1. orthorhombic Au2Al(100) surface (space group Pnma, no. 62), 13.6 Å film: GGA-PBEsol mean distance to the closest neighbouring atom 2.599 Å, slab thickness d between the centres of the outermost atoms 11.81 Å, smallest interatomic separation 2.516 Å
2. tetragonal W3Mo(100) surface (space group P4/nmm, no. 129), 7.9 Å film: r²SCAN mean distance to the closest neighbouring atom 2.646 Å
3. monoclinic ZnBi2F8(010) surface (space group C2/m, no. 12), 11.0 Å film: HSE06 mean distance to the closest neighbouring atom 2.120 Å, slab thickness d between the centres of the outermost atoms 9.880 Å, smallest interatomic separation 1.979 Å
4. tetragonal CePtSi(100) surface (space group I41md, no. 109), 10.2 Å film: r²SCAN mean distance to the closest neighbouring atom 2.597 Å, slab thickness d between the centres of the outermost atoms 8.354 Å, smallest interatomic separation 2.359 Å
5. rhombohedral MgIr2Zn6(11-20) surface (space group R-3m, no. 166), 14.6 Å film: r²SCAN mean distance to the closest neighbouring atom 2.488 Å, slab thickness d between the centres of the outermost atoms 13.48 Å, smallest interatomic separation 2.378 Å
6. trigonal SrCaAu2Ga2(11-20) surface (space group P-3m1, no. 164), 6.8 Å film: r²SCAN mean distance to the closest neighbouring atom 2.772 Å, slab thickness d between the centres of the outermost atoms 5.012 Å, smallest interatomic separation 2.552 Å
7. monoclinic Ti2Pd5(001) surface (space group C2/c, no. 15), 10.6 Å film: r²SCAN mean distance to the closest neighbouring atom 2.523 Å, slab thickness d between the centres of the outermost atoms 9.758 Å, smallest interatomic separation 2.426 Å
8. orthorhombic CsYbI3(001) surface (space group Pnma, no. 62), 8.3 Å film: r²SCAN mean distance to the closest neighbouring atom 3.182 Å, slab thickness d between the centres of the outermost atoms 7.590 Å, smallest interatomic separation 2.976 Å
9. rhombohedral Au6Cu7(10-11) surface (space group R-3m, no. 166), 4.2 Å film: r²SCAN mean distance to the closest neighbouring atom 2.529 Å, slab thickness d between the centres of the outermost atoms 3.250 Å, smallest interatomic separation 2.424 Å
10. L10 FeNi (space group P4/mmm), (110) surface, 3.5 Å film: GGA-PBEsol mean distance to the closest neighbouring atom 2.392 Å, slab thickness d between the centres of the outermost atoms 1.688 Å, smallest interatomic separation 2.369 Å
11. SrIrNiZn, (11-20) film, about 8 Å thick, with Ru for the outermost Ir: GGA-PBEsol mean distance to the closest neighbouring atom 2.514 Å, thickness between the outermost atoms 6.561 Å, minimum distance d_min from a substitution site to any atom in the rest of the slab 2.328 Å
12. tetragonal YZrGe(001) surface (space group I4/mmm, no. 139), 7.9 Å film: r²SCAN mean distance to the closest neighbouring atom 2.966 Å, slab thickness d between the centres of the outermost atoms 5.510 Å, smallest interatomic separation 2.937 Å